{"formula": "cubic ZnTe", "sg": "F-43m", "case": "B_Te", "xc": "HSE06", "minimum B–Zn interatomic distance in charge state +1 [angstrom]": 2.21, "B displacement from the ideal lattice site, charge state +1 [angstrom]": 0.79, "minimum B–Zn interatomic distance in charge state 0 [angstrom]": 2.08, "B displacement from the ideal lattice site, charge state 0 [angstrom]": 0.60}